Simulation summary

At the HSE06 level, O-vacancy defect near the interface of an amorphous Al2O3 film on amorphous InGa3Zn2O8 (1.2 Å into the amorphous Al2O3 from interface 1) (remark: one site in one model; shallow levels aren't counted; a nearby site is lower; a lower state of another sort isn't counted; includes a wider rearrangement of the stack; a lower structure may be missing) shows a stable charge q between the valence and conduction band edges of a-InGa3Zn2O8 of 2 e.
According to G0W0 from r2SCAN + r2SCAN relaxation energies, Li at the Hf position in HfO2 (space group Pca21) (remark: a charge may not be stable; the host's gap may be too narrow; the carriers probably lie mostly on the host's atoms; not converged with the cell's size; not checked against measurements) has a (0/+) thermodynamic transition level above the valence band edge of 1.21 eV.
At the transition-state theory on r2SCAN+rVV10 level, the reaction O-H* + Ru(tmm)(CO)3 → O-Ru(CO)3(tmm·H)* (Ru(tmm)(CO)3 = tricarbonyl(trimethylenemethane)ruthenium) at a full inhibitor layer of (dimethylamino)trimethylsilane (bound by SiMe3(NMe2) + H* → SiC3H9* + C2H7N; 2.8 per nm²) on Cu2O(100) surface bearing 5.6 bridging OH groups per nm², representing the native oxide of copper (1.43 nm² cell, gas at 10 Pa) (remark: not checked against measurements; from a constrained structure, not a true saddle; with estimated vibrations) shows a k_B T² d ln k/dT for the reaction from the adsorbed state at 250 °C of 3.68 eV, a log10 of the pre-exponential factor for the reaction from the adsorbed state in s⁻¹ at 250 °C of 12.9, a log k (base 10, k in s⁻¹) for the surface reaction from the adsorbed state at 250 °C of -22.6 and a log10 γ (γ = reaction probability per collision) at 250 °C of -38.0.
According to transition-state theory on rev-vdW-DF2//r2SCAN+rVV10, the reaction Ru(dmbd)(CO)3 → Ru(dmbd)(CO)2* + CO (Ru(dmbd)(CO)3 = tricarbonyl(2,3-dimethylbutadiene)ruthenium) on methyl-terminated amorphous SiO2 with residual OH (2.8 Si-CH3 and 1.4 OH per nm²), a model of SiOCH (1.45 nm² cell, gas at 10 Pa) (remark: this method missed its lab check on sticking probabilities; one patch of a glass that a learned potential made; the slab may have a lower form) has a log10(net TOF / s⁻¹) at 150 °C, without competing reactions of -13.9, a log10(net TOF / s⁻¹) at 250 °C, without competing reactions of -11.5, a log10(net TOF / s⁻¹) at 350 °C, without competing reactions of -9.9 and a log10(net TOF / s⁻¹) at 450 °C, without competing reactions of -8.7.